Computed values

crystal	space group	case	method	remark	result
MgZn3Se2Te2	P3m1	at 8 GPa	r2SCAN0	-	calculated min. direct gap 2.990 eV
tetragonal ordered In0.2Ga0.4Al0.4P	I-4m2	-	GGA-PBEsol	-	second-order elastic constant C13 61.22 GPa; second-order elastic constant C33 122.7 GPa; second-order elastic constant C44 57.61 GPa; Voigt-Reuss-Hill Poisson ratio ν_VRH 0.268; Vickers hardness predicted by an empirical model 6.775 GPa; longitudinal wave velocity of the polycrystalline aggregate 6.249 km s⁻¹
monoclinic Sr2Cu2TiSe5	C2/m	-	r²SCAN	-	DOS within ~0.2 eV of E_F 0.200 states/eV per atom
tetragonal ordered Mg0.5Cd0.5Se	P-4m2	-0.75% (100) biaxial strain	LDA	-	V/N 26.2 Å³/atom
tetragonal HfSnO4	I41/a	-	GGA-PBEsol	-	calculated band gap E_g 3.05 eV
hexagonal SrCd2Ag3	P6/mmm	-	MACE-MPA-0 (machine-learned potential)	-	minimum optical phonon frequency ω_min at the Γ point (imaginary modes negative) 24.77 1/cm
MoWSi4	Cmmm	-	PET-MAD-S 1.6 (machine-learned potential)	-	shear modulus (VRH average) 175.7 GPa; isotropic Young's modulus in the Voigt–Reuss–Hill (VRH) scheme 406.6 GPa; Voigt-Reuss-Hill Poisson ratio ν_VRH 0.157; longitudinal wave velocity of the polycrystalline aggregate 7.272 km s⁻¹; speed of sound (shear waves, polycrystal) 4.639 km s⁻¹; θ_D from the mean sound velocity 640.9 K
AgYZn4	P6/mmm	-	GGA-PBEsol	without LO-TO splitting	highest Γ-point phonon frequency 204 1/cm
BaLa2Hg3	P4/mmm	on the lattice of CaLa2Hg3	HSE	-	DOS within ~0.2 eV of E_F 0.753 states/eV per atom
cubic ZrAuIn	F-43m	-2.25% (111) biaxial strain	GGA-PBEsol	-	strain energy per atom 16.61 meV/atom; mean biaxial stress (tension positive) -5.441 GPa
cubic IrRhIn2	Fm-3m	-	TPSS	-	formation energy per atom -0.27 eV per atom
ZrCoZn	Cmcm	+0.8% uniaxial strain along [001]	MACE-MPA-0 (machine-learned potential)	-	V/N 15.5 Å³/atom
rhombohedral WV2TaC4	R3m	-	HISS	-	calculated band gap E_g 0.00 eV
orthorhombic Si4C3Ge	Pmm2	-	HSE	-	minimum optical phonon frequency ω_min at the Γ point (imaginary modes negative) 140.5 1/cm
Cs2Ta2TeSSe4	P1	on the lattice of Cs2V2TeSSe4	HSE	doubtful	calculated band gap E_g 0.65 eV
trigonal ordered In1.5Al1.5NAs2	P3m1	-	HSE	-	DOS within ~0.4 eV of E_F 0.066 states/eV per atom